We ran r²SCAN+rVV10 on a single Ru adatom on the W(110) surface whose outermost layer is one-quarter Mo (remark: the added element's arrangement is assumed) and found that its shortest distance to an W atom at the most stable adsorption site is 2.40 Å, its elevation above the unadsorbed surface's outermost atom at the energetically lowest site is 1.78 Å, its Bader charge at the most stable site is -0.65 e and its abs(ms) of the adatom from Hirshfeld partitioning, lowest-energy adsorption site is 0.00 μ_B.